Calculated properties

Ir3Sr2O8 (#12) was studied in r2SCAN shifted to the HSE06 gap, where its n(589 nm) at 26° from the b axis equals 1.76, its index of refraction at 589 nm for light polarized 29° from the c-axis equals 2.24 and its refractive index at 589 nm in a direction 35° from the a axis equals 1.90. Within r2SCAN, Ga2VTi3 (#164) is found to have a plasma frequency of 2.34 eV, an rms band velocity at the Fermi level of 2.07 ×10⁵ m/s, a ρλ of 20.5 ×10⁻¹⁶ Ω m², a min. plasma freq. of 2.05 eV, a maximum plasma frequency of 2.84 eV and a figure of merit ρλ along the optimal transport axis of 14.7 ×10⁻¹⁶ Ω m². Nb4Mn3Ru (Pmmm) was studied in r2SCAN, where its C11 equals 431 GPa, its C12 equals 142 GPa, its C13 equals 139 GPa, its C22 equals 369 GPa, its C23 equals 205 GPa and its C33 equals 366 GPa. Within r2SCAN, Rh5ZrAs (#123) is found to have an interband contribution to ε_2 at 3 eV of 18 and an interband contribution to ε_2 at 5 eV of 12.